Σ3 (111) symmetric tilt grain boundary about the [1-10] axis in CsCl-type NiAl, with Ti substituting for Ni, number of solute atoms per unit GB area = 1.76 nm⁻² | RPBE (remark: not checked against measurements) | segregation energy from the same sort of site in bulk NiAl (negative if bound) at the most stable site -0.66 eV